crystal, symmetry, system, theory, theoretical E_g [eV]
Co₂AgAl, P6̄m2, "(112̄0) surface, 8.0 Å thin film", HSE, 0.00